## Y2Sc2AlN5 (R3m)
HSE06 hybrid DFT results
calculated E<sub>g</sub> (direct): 2.037 eV